First-principles data

When the nickel gallium oxide NiGaO3 (R-3, rhombohedral) is calculated with PET-OMat-S (machine-learned potential) (remark: without LO-TO splitting), the highest zone-center phonon frequency is 634 cm-1.

We ran DFT-PBEsol on the (001) surface of Rh2ZnIn5 (P42/m) (3.6 Å film) and found that its work function is 3.99 eV.

When the (100) face of silver zinc vanadium oxide AgZnVO4 (I-4, tetragonal) (thickness t = 7.6 Å) is calculated with PET-OMat-S (machine-learned potential), the surface energy is 0.40 J/m2.

We ran DFT (LDA) on Cl_Se in a sheet of VSe2 (vanadium diselenide) (site fraction 1/24) (remark: doubtful: the moment doesn't fit the electron count, so bands are partly filled on this k-mesh) and found that its net spin moment of the cell is 6.596 μB and its largest spin moment on one atom is 0.605 μB.